First-principles data

Ba2SnSe3F2 in Pnma, No. 62 by r2SCAN+rVV10 → modulus of elasticity in shear 23 GPa, elastic modulus (E) 59 GPa
beta-TeO3(11-20) surface by r2SCAN meta-GGA → γ_surf 1.40 J/m^2